{"compound": "clean GaAs(001)-β2(2×4)", "system": "reaction Zn(C2H5)2(g) → ZnC2H5* + C2H5* (dissociative adsorption; ZnC2H5 goes to the As atom and C2H5 to the Ga atom) at a threefold atom at the trench's edge and the dimer atom that it bears (bare Ga and bare As), 2.55 nm² cell", "method": "r²SCAN+rVV10", "product-state bond length of the newly formed Zn–As bond [angstrom]": 2.34, "product-state bond length of the newly formed C–Ga bond [angstrom]": 1.98}